First-principles data

[N12] Ru3OsP2O10 (C2/m) (remark: doubtful: it includes the strain energy of another functional's geometry): ΔH_mix relative to Os2PO5 (I41/amd) and Ru2PO5 (I41/amd) = -4.660 meV atom⁻¹